Calculations on Pd6Bi5AsSb2 (P1) (middle pair) with rev-vdW-DF2 yield a density of states within about 0.4 eV of the Fermi level of 0.461 states/eV per atom.

With DFT-PBEsol, we obtain for SrRh2O6(11-20) (P-31m, trigonal) (5.2-Å-thick slab) a surface energy of 1.02 J/m².

Calculations on TaSn2(010) (Fddd, orthorhombic) (7.3-Å-thick slab) with DFT-HSE06 yield a density of states within about 0.2 eV of the Fermi level of 0.393 states/eV per atom.

With DFT-r2SCAN, we obtain for Hf2Se3(100) (P21/m, monoclinic) (12.7-Å-thick slab) (remark: doubtful) a density of states within about 0.2 eV of the Fermi level of 0.158 states/eV per atom.

Calculations on Pt3PdNi4(110) (P4mm, tetragonal) (5.7-Å-thick slab) with DFT-HSE06 yield a calculated band gap of 0.00 eV.

With DFT-PBEsol, we obtain for LuBiO4 (P21/c, monoclinic) an elastic Debye temperature of 336.9 K.

Calculations on Al substituting for Ge (next to 2 Ge and 8 Ti) in Ti4TaGe3 (C2/c) (1 in 12) with DFT-r2SCAN yield a density of states within about 0.4 eV of the Fermi level of 0.764 states/eV per atom.

With DFT (LDA), we obtain for stannite Cu2CdSiTe4(100) (15.2-Å-thick slab) (remark: doubtful: it includes the strain energy of another functional's geometry) a surface energy of 0.78 J/m².

Calculations on NiAs-type IrSb(11-20) (8.0-Å-thick slab) with optPBE-vdW (remark: doubtful) yield a density of states within about 0.2 eV of the Fermi level of 0.576 states/eV per atom.

With DFT-r2SCAN, we obtain for the neutral N vacancy in Ca9Bi3N2 (P-3m1, trigonal) (28 atoms/cell) a density of states within about 0.4 eV of the Fermi level of 0.481 states/eV per atom.

With DFT-PBEsol, we obtain for the (100) surface of CdZn4S2Se3 (Imm2) (3.9 Å film) a calculated smallest direct gap of 2.322 eV.

With DFT-PBEsol, we obtain for CsScS2 (R3m, rhombohedral) (remark: without LO-TO splitting) a highest zone-center phonon frequency of 319 cm⁻¹.

With DFT-PBEsol, we obtain for Sr5CaHfO8 (Immm, orthorhombic) a transverse speed of sound in a polycrystal of 3.402 km/s and an elastic Debye temperature of 440.2 K.

With DFT-r2SCAN, we obtain for LaAlSi2 (P-3m1, trigonal) a density of states within about 0.2 eV of the Fermi level of 0.290 states/eV per atom.

Calculations on Pd3Se2(0001) (R32, rhombohedral) (5.2-Å-thick slab) with DFT-PBEsol yield a density of states within about 0.2 eV of the Fermi level of 1.043 states/eV per atom.

Calculations on BaRuV2O8 (P-3m1, trigonal) with DFT-PBEsol yield a bulk modulus of 75 GPa.

Calculations on In substituting for Ga (site 2 of 5) in Ga5Al3N8 (Pm) (10% In) with optB88-vdW yield a calculated widest gap near the Fermi level of 2.271 eV and a calculated gap between filled and empty levels of 2.271 eV.

With r2SCAN+rVV10, we obtain for a neutral interstitial Cu atom in In2MnZr2S6 (C2/m, monoclinic) (33-atom cell, μ_i = μ_i(pure element)) (remark: not the ground state; doubtful: it includes the strain energy of another functional's geometry) a formation energy of 1.00 eV.

With DFT-PBEsol, we obtain for a neutral Sn antisite on the In site in Ag8In2Sn (P-1, triclinic) (33-atom cell, μ_i = μ_i(pure element)) a formation energy of 0.18 eV.

With rev-vdW-DF2, we obtain for Sr2PdAuIn4 (Amm2, orthorhombic) (remark: doubtful: it includes the strain energy of another functional's geometry) a formation energy of -0.57 eV per atom.

Calculations on a P atom occupying a Te lattice site in ScTeSe (Cmcm, orthorhombic) (doped with 25% phosphorus) with DFT-r2SCAN yield a lattice constant a of 4.028 Å, a lattice constant b of 14.59 Å, a lattice constant c of 5.290 Å, a mean distance from the doped site to its 4 nearest neighbours of 2.653 Å and a change in volume per atom of -4.359 %.

Calculations on a neutral Ti-on-Fe antisite in Ti2FeRh2CuAl2 (P-4m2) (32-atom cell) with DFT-r2SCAN (remark: doubtful) yield a mean outward shift of the defect site's first shell of neighbours of 0.064 Å and a largest shift of a host atom of 0.073 Å.

Calculations on a neutral Ru antisite on the Al site (next to 8 Al, 4 Co, 1 Cu and 1 Ru) in RuCo3CuAl3 (P4mm, tetragonal) (32 atoms/cell) with DFT-PBEsol yield a density of states within about 0.4 eV of the Fermi level of 0.795 states/eV per atom, a spin polarisation near the Fermi level of -48.44 %, a net spin moment of the cell of 15.72 μB and a largest spin moment on one atom of 1.690 μB.

With DFT-PBEsol, we obtain for SnGeTe2(010) (Cm, monoclinic) (10.7-Å-thick slab) a surface energy of 0.37 J/m².